DFT results

Task: estimate the GGA-PBEsol result for trigonal In2AuSn2 (#156) (remark: without LO-TO splitting).
Answer: highest optical phonon frequency at Γ 136 cm^-1

Task: estimate the GGA-PBEsol result for CuInSiS4 (I-4) (on the lattice of CuInSiSe4) (remark: without LO-TO splitting).
Answer: highest optical phonon frequency at Γ 462 cm^-1

Task: estimate the r2SCAN meta-GGA result for tetragonal Ti4Ni4In2SbAs (#82) (remark: without LO-TO splitting).
Answer: highest optical phonon frequency at Γ 287 cm^-1

Task: estimate the GGA-PBEsol result for LaScAl2 (Fm-3m) (remark: without LO-TO splitting).
Answer: highest optical phonon frequency at Γ 245 cm^-1

Task: estimate the GGA-PBEsol result for Tl2AsBi (I-42d) (remark: without LO-TO splitting).
Answer: highest optical phonon frequency at Γ 176 cm^-1

Task: estimate the PET-OMAD-S (machine-learned potential) result for tetragonal TiNbRu2 (#123) (+2.4% shear deformation between [100] and [001]) (remark: without LO-TO splitting).
Answer: highest optical phonon frequency at Γ 253 cm^-1

Q: What does PET-OMAD-S (machine-learned potential) give for monoclinic HgPbSn2Te4 (#10) (remark: without LO-TO splitting)?
A: The highest optical phonon frequency at Γ is 118 cm^-1.

Q: What does GGA-PBEsol give for WPtHg (P4/nmm) (remark: without LO-TO splitting)?
A: The highest optical phonon frequency at Γ is 214 cm^-1.